Simulation summary

formula & symmetry & functional & remark & maximum atomic magnetic moment μ_max [μB] & μ_0M [T] & absolute spin polarisation at the Fermi level [%] & energy by which FM order is favored over the best competing order [meV per magnetic atom] \\
\hline
CeNiGa & Pnma & DFT-r2SCAN & the magnetic order is undecided & 0.74 & 0.00 & 0.00 & -3 \\